First-principles data

formula; space group; case; method; remark; result
Ca2GaTaN4; #99; -; GGA-PBEsol; doubtful; effective mass of electrons 0.38 mₑ
BaCaHf2O6; #123; lattice fixed to that of BaSrHf2O6; GGA-PBEsol; doubtful; hole effective mass (harmonic mean over directions) 1.241 mₑ